Computed values

According to r²SCAN shifted to the HSE06 gap + spin-orbit coupling, Ba2HgSb2 (space group No. 36) has a RI at 589 nm (along a) of 4.50, an index of refraction along b at a wavelength of 589 nm of 4.00 and a refractive index n_c at 589 nm of 4.21. At the r²SCAN+rVV10 shifted to the HSE06 gap level, LiTlIn2I4 (space group No. 10) shows an index of refraction along b at a wavelength of 589 nm of 2.75, a refractive index at 589 nm in a direction 32° from the a axis of 2.78 and a refractive index n for 589 nm light polarised at 51° to the c axis of 2.81.